DFT results

Sr2AlS3 [C2/m] / DFT-r2SCAN / ΔEf: -1.93 eV per atom
Fe2Ni2PdAs4 [C2/m] / r²SCAN+rVV10 / ΔEf: -0.13 eV per atom
lithium cobalt vanadate [C2/c] / r²SCAN+U / ΔEf: -2.14 eV per atom
ScTaCo4Al2 [P4/mmm] / DFT-r2SCAN / ΔEf: -0.49 eV per atom
RuBe3 [Pm-3m] / DFT-r2SCAN / ΔEf: -0.29 eV per atom
FeInIrS5 [P2/m] / r²SCAN+rVV10 / ΔEf: -0.55 eV per atom
Cu5NbO4 [P21/c] / DFT-r2SCAN / ΔEf: -1.18 eV per atom
MnCuZnP2 [Cm] / r²SCAN+rVV10 / ΔEf: -0.29 eV per atom
NiSc2O4 [P-1] / r²SCAN+U / ΔEf: -3.12 eV per atom
Pt2Au2IrO5 [Pmn21], nonmagnetic calculation / DFT-r2SCAN / ΔEf: -0.46 eV per atom
ScSn2Bi3 [Pm] / r²SCAN+rVV10 / ΔEf: -0.24 eV per atom
Y10TiB16O3 [P-3m1] / DFT-r2SCAN / ΔEf: -1.18 eV per atom